First-principles data

Task: estimate the DFT (PBEsol) result for cubic Ag2Pd2O7 in Fd-3m.
Answer: B_0 182 GPa